Simulation summary

With DFT-PBE, we obtain for Ag3 Fe1 (Pm-3m) (remark: not the ground state; doubtful: it includes the strain energy of another functional's geometry) an alloy formation energy referenced to the Fm-3m phases of silver and iron of 332.8 meV atom⁻¹.